DFT-LDA run on Cd4SeS2Te in Pm finished: volume = 26.6 Å³ per atom
SOGGA11 run on indium gold oxide In3AuO6 in P-1 finished: hole mass (harmonic mean over directions) = 1.261 m_e
PET-OMAD-S (machine-learned potential) run on strontium yttrium silver selenide Sr2YAgSe4 in P2/m finished: bulk modulus = 53 GPa
GGA-PBEsol run on Ga2At3 in I4_1/amd, -1.5% equibiaxial strain in (110) finished: volume = 34.3 Å³ per atom
r2SCAN meta-GGA run on TiZr2Ru intermetallic in I4/mmm finished: volume = 18.7 Å³ per atom
ωB97X run on Al4NP3 in P-4m2, in the Ga4NP3 lattice finished: calculated smallest direct gap = 6.461 eV
HSE12s run on Ca2Os2Ge2C in C2/m finished: density of states within about 0.2 eV of the Fermi level = 0.278 states/eV per atom
r2SCAN meta-GGA run on AgBi2PO6 in P2/m finished: highest zone-centre vibration of the computed cell = 596.0 cm⁻¹
r2SCAN meta-GGA run on Zn3CdSSe2Te in P1 finished: longitudinal speed of sound in a polycrystal = 4.200 km/s, transverse speed of sound in a polycrystal = 2.178 km/s, elastic Debye temperature = 249.3 K
GGA-PBEsol run on Ti2InN in R3m, on the lattice of Hf2InN (remark: without LO-TO splitting) finished: highest zone-center phonon = 514 cm⁻¹
r2SCAN meta-GGA run on BaHfAs2O8 in C2/m, under 8 GPa pressure finished: lowest optical phonon at the zone centre (negative if imaginary) = 60.36 cm⁻¹, mean electronic relative permittivity = 3.296, long-wavelength refractive index (mean over directions) = 1.815
r2SCAN meta-GGA run on AlB2-type TiB2 in P6/mmm (remark: doubtful: two programs disagree under PBEsol) finished: phonon-limited resistivity at 300 K = 6.7 μΩ cm; vs expt.: resistivity = 6.7 μΩ cm (single crystal, 298 K, 16.5 and 90 deg to growth axis)
DFT-LDA run on Al2B3P4Sb in R3m finished: volume = 15.9 Å³ per atom
rMS-RPBEl run on strontium palladium oxide SrPdO3 in P6_322 finished: volume = 15.8 Å³ per atom
PET-OMat-S (machine-learned potential) run on LaTi2InC in P4/mmm finished: formation energy = -0.21 eV per atom
r2SCAN meta-GGA run on Li2PbGeSe4 in I-42m finished: lowest optical phonon at the zone centre (negative if imaginary) = -32.41 cm⁻¹, mean electronic relative permittivity = 8.182, long-wavelength refractive index (mean over directions) = 2.860, birefringence (extraordinary less ordinary index) = 0.000